DFT results

Crystal  Symmetry  Functional  Elastic shear modulus [GPa]  Young's modulus [GPa]
La3Ni2Si3  Cmcm  r2SCAN meta-GGA  38  99
YOsSi  Pnma  r2SCAN meta-GGA  62  164